First-principles data

pyrite-type GeN₂, substitutional sulfur on the germanium site, 1 in every 8 substituted
functional: HSE
calculated maximum gap around the Fermi energy: 2.318 eV
calculated highest occupied to lowest unoccupied eigenvalue gap: 2.318 eV

SnTl₂F₂BrCl₃ (#5)
functional: HSE
remark: doubtful: it includes the strain energy of another functional's geometry
mixing energy relative to Tl₂SnF₂Cl₄ and Tl₂SnF₂Br₄ in the C2/m structure: -0.138 meV/atom

GaN (#136), neutral copper in an interstitial position, supercell of 32 atoms, under gallium-rich conditions
functional: PBEsol+D3(BJ)
remark: doubtful: it includes the strain energy of another functional's geometry
energy of formation: 4.5 eV

Ni₂Pd₂GeSi (#99)
functional: HSE
electronic density of states near the Fermi level (within about 0.4 eV): 0.133 states/eV per atom

AlCu₁₄Au (#38), neutral gold on the copper site (site 2 of 7), 48-atom host supercell
functional: HSE
electronic density of states near the Fermi level (within about 0.4 eV): 0.230 states/eV per atom

Al₄Au₃La₂Si₂ (#65), neutral boron in an interstitial position, 33-atom simulation cell, with respect to the elemental phases
functional: GGA-PBEsol
energy of formation: 1.7 eV

D024 TiPd3 (P63/mmc), Sb substituting for Pd (site 2 of 2), 1 in 36
functional: r²SCAN
ΔE_sub: 1.4 eV

Rh₂O₃ (#60), substitutional selenium on the oxygen site (site 1 of 2), 1 in every 24 substituted
functional: r²SCAN0
calculated maximum gap around the Fermi energy: 3.275 eV
calculated highest occupied to lowest unoccupied eigenvalue gap: 3.275 eV
measured: undoped Rh2O3 (I, R-3c): band gap 1.4 eV

Na2IrF6 (P-31m), neutral Ir interstitial, 27-atom cell, from the pure elements
functional: TM
remark: doubtful: it includes the strain energy of another functional's geometry
energy of formation: 2.9 eV

InRh₂Np₂ (#127)
functional: HISS
net spin moment: 1.4 Bohr magnetons per atom

Ni₃Co₈Fe (#162), neutral cobalt on the nickel site (site 2 of 2), 36-atom host supercell
functional: DFT-LDA
electronic density of states near the Fermi level (within about 0.4 eV): 1.256 states/eV per atom
spin polarization P close to the Fermi level: -47.38 %
net magnetic moment of the simulation cell (spin only): 52.22 μ_B
maximum local spin moment: 2.337 μ_B

Au₂BaSiSe₄(0 0 1) slab (#23), 4.1 Å thin film
functional: GGA-PBEsol
calculated VBM–CBM gap: 2.0 eV